RbBrF2 (R-3m) by hybrid DFT (HSE06) => calculated band gap 4.62 eV
Cs2ScBiTe4 (P2/m, No. 10) by hybrid DFT (HSE06) => mean electron effective mass 0.27 electron masses
LaYSbC2 (I4mm) by vdW-DF2 => formation energy 0.11 eV per atom
ScGeSbTe4 (R3m, No. 160) by rVV10 => calculated band gap 0.00 eV